Calculations on Y₃Cu [Cmcm] with DFT (r2SCAN) yield a NN Y–Cu separation of 2.87 Å. Calculations on CaCoN₃ [Pmma] with DFT (r2SCAN) yield a nearest-neighbour spacing d(N–N) of 1.15 Å, a NN Co–N separation of 1.74 Å and a NN Ca–N separation of 2.54 Å. Calculations on C15 LuFe₂ with DFT (r2SCAN) yield a nearest-neighbour spacing d(Fe–Fe) of 2.55 Å and a NN Lu–Fe separation of 2.99 Å. With r²SCAN+rVV10, we obtain for Cs3ClF2 [P-3m1] a NN Cs–F separation of 3.00 Å and a NN Cs–Cl separation of 3.39 Å.